Formula  Space group  Functional  Result
NdTiTaO6  C2  r2SCANh  energy above the convex hull of competing phases 30 meV/atom
Cu2CdBS3Br  Pmn21  HSE06  atomic volume 19.3 Å^3/atom